Simulation summary

Within HSE06@PBE, the SiGe (112̄0) surface in P3m1, no. 156 (slab thickness 5.9 Å, H-passivated) is found to have an ionization potential of 5.14 eV.